1. VW2N3 in R32, -1.2% biaxial strain in the (0001) plane: PET-OMat-S (machine-learned potential) volume 10 Å³ per atom
2. F12GaRb4V in P-3m1: PBEsol volume 17 Å³ per atom
3. Ge11Si in Cm: HSE06 theoretical smallest direct gap 0.806 eV
4. BaBi2Mg2 in P-3m1, -1.5% (0001) biaxial strain: PET-OMAD-S+D3(BJ) (machine-learned potential) (remark: without LO-TO splitting) highest zone-center phonon 231 cm⁻¹
5. ordered Mo0.5W0.5S2 in P-6m2, +2% (0001) biaxial strain: PET-MAD-S 1.6+D3(BJ) (machine-learned potential) (remark: without LO-TO splitting) highest zone-center phonon 431 cm⁻¹
6. ordered Ba0.5Ca0.5NbO3 in P4/mmm, uniaxial strain ∥ [100]: +2.25%, transverse dimensions constant: PBEsol theoretical band gap 0.0 eV
7. Ca3SeSi in P3m1: r2SCAN theoretical smallest direct gap 1.100 eV
8. ordered NiPtGe0.5Si1.5 in Pm, under an applied pressure of 2.5 GPa: PBEsol density of states within about 0.4 eV of the Fermi level 0.277 states/eV per atom